Computed values

Compound & Case & Method & Charge on each SiH$_2$ unit by Hirshfeld partitioning [e] & Spin population of each SiH$_2$ moiety from Hirshfeld analysis \\
\hline
gaseous Si2H4⁻ & doublet, anion of: disilene & ωB97X-D3(BJ) & -0.50 & 0.50 \\